SrCo2P2N (space group I4/mmm) by r²SCAN -> real part of the dielectric constant at a wavelength of 633 nm 3.8, imaginary part of the dielectric function at 633 nm 7.5
monoclinic Rb₂U₂SnSe₆ (space group #12) by r2SCAN+rVV10 -> U local moment 2.06 Bohr magnetons
tetragonal Sc₄ZrZn (space group #123) by r²SCAN -> enthalpy of formation -0.1 eV per atom
KAlH4P4O14 (space group P-1) by r2SCAN+rVV10 -> shear modulus 28.7 GPa, tensile modulus 70.5 GPa, lateral contraction ratio ν 0.23, D_calc 2.66 g/cm^3, modulus of hydrostatic compression 39.0 GPa, universal elastic anisotropy index 2.3
Sc4CTe2S (space group P2/m) by r²SCAN -> C11 166 GPa, C12 41.1 GPa, C13 53.1 GPa, C22 179 GPa, C23 55.6 GPa, C33 177 GPa
scheelite-type KIO₄ by r²SCAN -> computed smallest direct band-gap energy Eg,dir 3.15 eV, computed electronic band gap Eg with SOC included 3.14 eV
NaLaP2O7 (space group Pnma) by r²SCAN -> volume 13 A^3/atom
monoclinic BaRh₂Bi₂ (space group #11) by r2SCAN+rVV10 -> imaginary part of the dielectric constant due to interband transitions at 0.5 eV 61, imaginary part of the dielectric constant due to interband transitions at 0.75 eV 47, imaginary part of the dielectric constant due to interband transitions at 1 eV 33, imaginary part of the dielectric constant due to interband transitions at 1.25 eV 26, imaginary part of the dielectric constant due to interband transitions at 1.5 eV 19, imaginary part of the dielectric constant due to interband transitions at 2 eV 12
trigonal Au₄In₂AlSn₃ (space group #156) by r²SCAN -> shear modulus 19.3 GPa, tensile modulus 53.5 GPa, lateral contraction ratio ν 0.39, D_calc 10.2 g/cm^3, modulus of hydrostatic compression 79.7 GPa, universal elastic anisotropy index 0.58
triclinic Hf₃ZrO₈ (space group #2) by r²SCAN -> hole mass parallel to the c-axis 1.5 mₑ, hole mass mh at 2° off the b-axis 2.2 mₑ, hole effective mass along a* 16 mₑ
tetragonal V₂MoCr (space group #123) by r²SCAN -> reflectance (λ = 450 nm) 60 %, reflectance (λ = 550 nm) 62 %, reflectance (λ = 633 nm) 59 %, reflectance (λ = 650 nm) 59 %
PdTeI (space group P42/mmc) by r2SCAN+rVV10 -> per-atom electron population of the occupied Pd(4d) states 9.1, DOS-weighted average of E − EF over occupied Pd 4d states -3.80 eV, per-atom electron population of the occupied Te(5s) states 1.9, DOS-weighted average of E − EF over occupied Te 5s states -12.00 eV, per-atom electron population of the occupied Te(5p) states 4.0, DOS-weighted average of E − EF over occupied Te 5p states -3.79 eV
monoclinic Ca₂NiSi₂ (space group #12) by r²SCAN -> C44 46.3 GPa, C55 39.4 GPa, C66 33.7 GPa, C15 -10.5 GPa, C25 -5.5 GPa, C35 -21.3 GPa
tetragonal SrMnGaP (space group #129) by r2SCAN+rVV10 -> per-atom electron population of the occupied Mn(3d) states 5.6, DOS-weighted average of E − EF over occupied Mn 3d states -3.67 eV, per-atom electron population of the occupied Ga(4s) states 1.3, DOS-weighted average of E − EF over occupied Ga 4s states -5.78 eV, per-atom electron population of the occupied Ga(4p) states 2.2, DOS-weighted average of E − EF over occupied Ga 4p states -2.47 eV
rhombohedral Fe₄Co₃ (space group #166) by r²SCAN -> σ_abs/V for a small spherical nanoparticle in water at λ = 400–700 nm 14 μm²/μm³, σ_abs/V for a small spherical nanoparticle in water at λ = 700–1350 nm 6.4 μm²/μm³
orthorhombic CoICl (space group #33) by r2SCAN+U+rVV10 shifted to the HSE06 gap -> photon energy hν at the 1 per micron onset of direct absorption 3.30 eV, computed E_onset − Eg 0.12 eV, photon energy hν at the 10 per micron onset of direct absorption 3.44 eV, α_dir(589 nm) 0.00 per μm, η_max of an ideal 0.5 μm thick solar cell (direct transitions only) 2.2 %
tetragonal RhHg₂ (space group #123) by r²SCAN -> density of states at the Fermi level 0.31 per eV per atom
monoclinic Zr₂Te₃ (space group #12) by r2SCAN+rVV10 -> N(EF) with SOC 0.55 per eV per atom
orthorhombic Pd₂AgAu (space group #74) by r²SCAN -> σ_abs/V for a small spherical nanoparticle in water at λ = 400–700 nm 20 μm²/μm³, σ_abs/V for a small spherical nanoparticle in water at λ = 700–1350 nm 5.2 μm²/μm³
monoclinic Na₂CuNiF₆ (space group #14) by r2SCAN+U shifted to the HSE06 gap -> photon energy hν at the 1 per micron onset of direct absorption 4.38 eV, computed E_onset − Eg 0.10 eV, photon energy hν at the 10 per micron onset of direct absorption 5.88 eV, α_dir(589 nm) 0.00 per μm, η_max of an ideal 0.5 μm thick solar cell (direct transitions only) 0.0 %
Ba2Pd2Bi (space group C2/c) by r2SCAN+rVV10 -> imaginary part of the dielectric constant due to interband transitions at 0.5 eV 35, imaginary part of the dielectric constant due to interband transitions at 0.75 eV 15, imaginary part of the dielectric constant due to interband transitions at 1 eV 14, imaginary part of the dielectric constant due to interband transitions at 1.25 eV 19, imaginary part of the dielectric constant due to interband transitions at 1.5 eV 16, imaginary part of the dielectric constant due to interband transitions at 2 eV 13
La2ScMgO (space group P4/mmm) by r²SCAN -> shortest Sc–O distance 2.09 Å, shortest La–O distance 2.70 Å, shortest La–Mg distance 3.41 Å
tetragonal CaOsSi (space group #129) by r²SCAN -> N(EF) with SOC 0.35 per eV per atom, cohesive energy with SOC 5.36 eV per atom
NdPtIn (space group P-62m) by r²SCAN -> ⟨ε2^inter⟩ (800–2500 nm) 26